diamond cubic Si, Ti(i), charge +1, spin 3/2, about Td symmetry, nucleus: Si with 4 Si at 2.36 Å, 6.1 Å from the atom with the most spin, mean of 24 alike by DD-PBE0 on HSE06 geometries → site spin magnetisation (Voronoi-cell integration) 0.008 electrons